DFT results

[r2SCAN on HSE06 geometries] 3C-SiC in F-43m, Fe on Si's site, 3C polytype, charge 0, spin 2, about C3v symmetry, nucleus: Si with 4 C at 1.88 to 1.89 Å, 3.07 Å from the atom with the most spin, mean of 3 alike (remark: may be spin-contaminated; the isotropic part lacks core polarization): ²⁹Si isotropic hyperfine coupling constant = -4.05 MHz, b(²⁹Si) (A∥ = a + 2b) = -0.53 MHz